First-principles data

When the reaction Zr-O-H* + TiCl4 → Zr-O-TiCl3* + HCl (next cycle's ligand exchange; following O-H* + ZrCl4 → O-ZrCl3* + HCl and then O-ZrCl3* + H2O → O-ZrCl2(OH)* + HCl and then O-ZrCl2(OH)* + H2O → O-ZrCl(OH)2* + HCl and then O-ZrCl(OH)2* + H2O → O-Zr(OH)3* + HCl; the grafted Zr is bonded to one O and one OH of the surface) on α-cristobalite SiO2(101) with a single-silanol density of 4.9 nm⁻² (slab area 1.63 nm² per cell) is calculated with r2SCAN+rVV10, the zero-point correction to the adsorption energy before reaction is 0.01 eV.

We ran r2SCAN+rVV10 on the ligand transfer O* + COF2 → O-COF* + F*, which hands F to a top Zr atom (originally bonded to 6 O) on clean (-111)-oriented slab of monoclinic ZrO2 (1.33 nm^2 surface supercell) and found that its zero-point correction to the adsorption energy before reaction is 0.06 eV.

When the etch step (*Ge)2(*GeCl)SiCl + Cl2(g) → (*Ge)(*GeCl)SiCl2 + *GeCl (Cl2 breaking the Si-Ge back bond; Ge in place of three of the site's Si neighbours) on Si(100)-(2×1), with one Cl on each dimer atom (1.18 nm² cell) is calculated with r2SCAN+rVV10, the zero-point correction to the adsorption energy before reaction is 0.01 eV and the zero-point correction to the reaction energy (from the separated reactants to the product) is 0.04 eV.

When the etch step (*Ge)(*GeH)2Ge(CH3) + H2O(g) → (*Ge)(*GeH)Ge(CH3)(OH) + *GeH2 (H2O breaking the Ge-Ge chain bond) on Ge(110) with a monolayer of H (one on each outermost Ge atom) (supercell cross-section 1.36 nm²) is calculated with r2SCAN+rVV10, the zero-point correction to the adsorption energy before reaction is 0.02 eV and the zero-point correction to the reaction energy (from the separated reactants to the product) is 0.01 eV.

We ran r2SCAN+rVV10 on the reaction GaEt3 → GaEt2* + Et* (dissociative adsorption) on bare α-Al2O3(0001) (slab area 1.37 nm² per cell) and found that its zero-point correction to the adsorption energy before reaction is 0.04 eV and its zero-point correction to the reaction energy (from the separated reactants to the product) is 0.01 eV.

We ran r2SCAN+rVV10 on the reaction O-H* + WF6 → O-WF5* + HF (first ligand exchange) on (0001)-oriented beta-Si3N4 with surface concentrations of 6.0 OH/nm2 and 6.0 NH/nm2 (slab area 1.50 nm² per cell) (remark: includes a rearrangement of the surface; other bonds change too) and found that its zero-point correction to the adsorption energy before reaction is 0.06 eV.

When the reaction SiH2Cl2 → SiH2Cl* + Cl* (dissociative adsorption) on bare wurtzite ZnO(10-10) (1.34 nm² cell) is calculated with r2SCAN+rVV10 (remark: includes a rearrangement of the surface), the zero-point correction to the adsorption energy before reaction is 0.04 eV.

We ran r2SCAN+rVV10 on the etch step *SnBr + HBr(g) → *SnBr-Br + H (on 1 O) (HBr splitting its H-Br bond; once the site has reacted with 1 HBr) on clean rutile SnO2(110) surface (supercell cross-section 1.29 nm²) (remark: sensitive to the slab's thickness) and found that its zero-point correction to the adsorption energy before reaction is 0.05 eV.